P, Sb_P defect in a sheet, x_Sb = 3.12% by HSE06@PBE (remark: doubtful) → ionization energy 6.59 eV
ZrTeSe, freestanding sheet by DFT-PBEsol → ionization energy 5.07 eV
6H-ZnS [P63mc], (10-10) surface, 4.4 Å film by DFT (LDA) → ionization energy 4.94 eV; vs experiment: ZnS (phase not stated): ionisation energy = 7.6 eV
Cd6Te5Se [P31m], (10-10) surface, 13.9 Å film by DFT-PBE → ionization energy 5.38 eV